FeO (space group C2/c), (111) surface / r2SCAN+U+rVV10 / surface energy 1.1 J/m²
hexagonal Cr4ZnGaC2 (space group P-6m2) / r2SCAN / bulk modulus 135 GPa
A15 niobium stannide, (310) face / r2SCAN / surface energy 2.1 J/m²
Cd4ZnO5 (space group R3m), interstitial Co / r2SCAN / volume that one added Co atom takes up 16.7 Å³ / change of the cell's net moment with one Co atom added 3 μB